Simulation summary

Formula & Space group & Case & Theory & Remark & Result \\
\hline
orthorhombic Cs₂Ca₂H₂Cl₃F & Cmme, orthorhombic & - & r2SCAN+SOC & doubtful & directionally averaged hole effective mass (harmonic mean) 3.142 m₀ \\
tetragonal SrPbMo₂O₈ & I4̄, tetragonal & uniaxially strained by -0.8% along [001] & HSE06 hybrid DFT & - & calculated band gap E_g 4.4 eV \\
monoclinic WSnTe₄ & Cm, monoclinic & - & DFT-LDA & - & calculated band gap E_g 0.0 eV \\
tetragonal MoRu₄Ge₃ & I4/mmm, tetragonal & - & PET-OMat-S (machine-learned potential) & - & bulk modulus B_0 211 GPa \\
rhombohedral LiAg₂SbCl₆ & R3, rhombohedral & - & HSE06 hybrid DFT & doubtful: it includes the strain energy of another functional's geometry & ΔE_f -0.9 eV/atom \\
tetragonal Au₅NiAs & P4/mmm, tetragonal & - & LAK & doubtful: it includes the strain energy of another functional's geometry & ΔE_f 0.2 eV/atom \\
monoclinic C₂H₆Cu & P2₁/c, monoclinic & - & MS2 & - & average DOS within approximately ±0.4 eV of the Fermi level 0.087 states/eV per atom \\
Zr2Co2Ag & P4/mbm & - & DFT (PBEsol) & - & calculated band gap E_g 0.0 eV \\